- Ca₂CoN₂Ni [Pmmm, No. 47]: r²SCAN B0 105 GPa
- Al₄CoPr [Pmma, No. 51], holes: HSE06 Seebeck coefficient (1e+18 cm⁻³ doping, 900 K) -9 uV/K, Seebeck coefficient (1e+19 cm⁻³ doping, 900 K) -8 uV/K, Seebeck coefficient (1e+20 cm⁻³ doping, 900 K) -5 uV/K, Seebeck coefficient (1e+21 cm⁻³ doping, 900 K) 30 uV/K